harmonic transition-state theory on r²SCAN+rVV10//rev-vdW-DF2 run on the reaction SiH2I2* → SiH2I* + I* on Co/Si-terminated CoSi(100) (remark: the same calculation in rev-vdW-DF2 missed its lab check on barriers; an adsorbate has partly split; it probably has a faster way to split; the slab's lower magnetic state isn't used) finished: log10 of the forward rate constant in s⁻¹ (200 °C) = 10.7, log10 of the forward rate constant in s⁻¹ (300 °C) = 11.0, log10 of the forward rate constant in s⁻¹ (400 °C) = 11.2
DD-r²SCAN run on β-Si3N4 [P63/m], interstitial Ti, net spin 2 μB at charge 0 and 1 μB at charge -1, in a metastable form at charge 0 (remark: one charge is never the lowest (negative U)) finished: mass-weighted displacement ΔQ between the charge states (0/-1) = 3.09 amu^½ Å, largest displacement of an atom between the charge states (0/-1) = 0.40 Å
PBEsol run on C_O in a stack of (001)-oriented m-HfO2 between (001)-oriented TaN electrodes, site coordinated to 2 Hf and 1 Ta, 2.2 Å from the electrode's surface plane at interface 1, 7.5×10¹³ cm⁻² (remark: one site in one model) finished: number of Bader electrons that the electrode gains from the defect = -0.55, Bader charge of the C atom = -1.77 e
B2GP-PLYP-D3(BJ)//ωB97X-D3(BJ) run on gas-phase bond fission of SiF2(OH)2 yielding SiF(OH)2 + F (remark: not checked against measurements) finished: bond dissociation energy at 0 K = 6.98 eV
r2SCAN run on ZnO (P63mc) with Ta on 2.08% of the Zn sites (8.8×10²⁰ cm⁻³), periodic array of neutral dopants, at the undoped r2SCAN lattice, site symmetry 3m, no spin-orbit coupling (remark: not checked against measurements; its carriers are neither clearly free nor bound) finished: mean energy of the Ta d level in the conduction band (above the valence band edge) = 3.94 eV, bottom of the Ta d level in the conduction band (above the valence band edge) = 3.57 eV, top of the Ta d level in the conduction band (above the valence band edge) = 4.36 eV, filling of the Ta d level in the conduction band = 0.0 %, share on Ta of the Ta d level in the conduction band = 44 %
rev-vdW-DF2 run on α-cristobalite SiO2(101) with 4.9 single silanols per nm², band of the symmetric Ru-C stretch of CH bonded to two C and Ru (one mode per cell) at the reacting site after the step O-H* + RuCp2 → O-Ru(C5H5)* + CpH, 1.6 nm² cell (remark: the product may have lower forms) finished: mean length of the stretching bonds = 2.126 Å
PBEsol run on InAs, substitutional Sb impurity at the As site, zero net charge (remark: the host's gap nearly or wholly closes in this functional) finished: stretching force constant between Sb and In (the 4 nearest In) = 5.5 eV/Å²
r²SCAN ΔSCF run on amorphous indium gallium zinc oxide with an atomic ratio of In:Ga:Zn = 2:1:3, melt-quench model no. 1, without defects (remark: such values missed their lab check; a learned potential made the glass) finished: change in the mean binding-energy difference O 1s less In 3d (relative to crystalline In2O3) = 0.04 eV, change in the mean binding-energy difference O 1s less Ga 2p (relative to crystalline β-Ga2O3) = -0.40 eV, change in the mean binding-energy difference O 1s less Zn 2p (relative to crystalline ZnO) = -0.41 eV